Calculated properties

We ran r2SCAN on HSE06 geometries on a complex of Al substituting for Hf and Y substituting for Hf in HfZrO4 (Pc) (polar orthorhombic phase, Hf and Zr in alternate (001) planes, charge -1, spin 1/2, about C1 symmetry, nucleus: Zr with 7 O at 2.06 to 2.33 Å, 3.62 Å from the atom with the most spin) (remark: this charge is never the stable one; the isotropic part is numerically unsure by about 3 MHz; the isotropic part lacks core polarization; in a test radical the isotropic part was over 25% off the all-electron value) and found that its ⁹¹Zr isotropic hyperfine coupling constant is 2.56 MHz.
We ran PBEsol on HSE06 geometries on a complex of Ge substituting for Zr and Sc substituting for Zr in monoclinic ZrO2 (charge 0, spin 1/2, about C1 symmetry, nucleus: Zr with 7 O at 2.04 to 2.33 Å, 2.17 Å from the atom with the most spin) (remark: a lower, rearranged state exists; the isotropic part is numerically unsure by about 3 MHz; the isotropic part lacks core polarization) and found that its ⁹¹Zr isotropic hyperfine coupling constant is 8.94 MHz.